Calculated properties

| crystal | space group | case | method | remark | ²⁹Si a_iso [MHz] | anisotropic ²⁹Si hyperfine constant b (A∥ = a + 2b) [MHz] |
|---|---|---|---|---|---|---|
| 4H-SiC | No. 186 | Si_C-V_C pair, 4H polytype, charge +1, spin 1/2, on the quasi-cubic site of C and the quasi-cubic site of C, about C1 symmetry, nucleus: Si with 2 C at 1.89 Å and 2 Si at 2.20 to 2.56 Å, 3.2 Å from the atom with the most spin | DD-PBE0 on HSE06 geometries | the isotropic part lacks core polarization | -187 | -10.3 |
| diamond cubic Si | Fd-3m | interstitial Zn, charge +1, spin 1/2, about Td symmetry, nucleus: Si with 4 Si at 2.36 to 2.42 Å and 1 Zn at 2.76 Å, 2.76 Å from the atom with the most spin, mean of 6 alike | HSE06 hybrid DFT | probably depends on the cell's size; the isotropic part lacks core polarization | -26.3 | -0.43 |